| formula | system | theory | remark | O K-edge absorption cross section at the 1st of 2 peaks [Mb] | O K-edge XANES peak height (absolute cross section, 2nd of 2 peaks) [Mb] |
|---|---|---|---|---|---|
| low-density amorphous InGaZnO4 (5.24 g/cm³) | O atom (neighbours Zn at 2.04 Å (which has 4 O), In at 2.08 Å (5 O), In at 2.14 Å (5 O), In at 2.16 Å (6 O)), quenched, defect-free, sample ID 4, 1 eV broadening applied, energy calibrant: measured ZnO peak | LAK with a full core hole on r2SCAN geometries | not checked against measurements; a learned potential made the glass | 0.98 | 0.83 |